Calculated properties

H|Si1Ge1|H with 6×10¹² holes per cm² was studied in LDA (rigid bands), where its Stark shift of the gap equals -20 meV, its gate voltage equals -0.670 V and its capacitance-equivalent thickness equals 1.77 nm.
H|Si4|CH3 at +1.5% strain with 17×10¹² electrons per cm² was studied in LDA (rigid bands), where its Stark shift of the gap equals -41 meV, its gate voltage equals 1.76 V and its capacitance-equivalent thickness equals 1.77 nm.